First-principles data

1T-Nb₂CS₂; r²SCAN+rVV10; density: 5.20 g/cm³; cohesive energy: 6.49 eV/atom; states at Fermi level: 0.152 per eV per atom
tetragonal Cs₄Li₂RuP₄ [P4̄2m]; r2SCAN; density: 3.74 g/cm³; energy above competing phases: 134 meV/atom; cohesive energy: 2.83 eV/atom